Computed values

Formula  Space group  System  Method  Calculated band gap Eg [eV]
monoclinic Zr2Se3S  Cm  nanosheet, 1 layer  HSE06 hybrid DFT  1.1
tetragonal TiZr2HfO8  I-4  -  PBE0  5.9
HfIr3  -  (111) film, about 9 Å thick, with Zr for the outermost Hf  GGA-PBEsol  0.0
trigonal ZnCd2Te3  P3m1  (11-20) facet, 4.6 Å film  HSE06@PBE  2.7
trigonal Si3CGe2  P3m1  (11-20) facet, 7.3 Å film  DFT-LDA  0.0
tetragonal Ba3SiO5  I4/mcm  -  HSE06@PBE  5.0
orthorhombic Al2GaP2As  Imm2  (010) facet, 17.8 Å film  PBE+D3(BJ)  1.0
TaCu  R-3m  (11-20) surface, 7.0 Å film  WC  0.0